Computed values

compound	space group	theory	energy of the lowest-lying plasmon mode for the most conducting or the mean polarization [eV]
CuSn<sub>2</sub>Sb<sub>3</sub>	R3m	r²SCAN+rVV10, for the best-conducting or the mean polarisation	15.07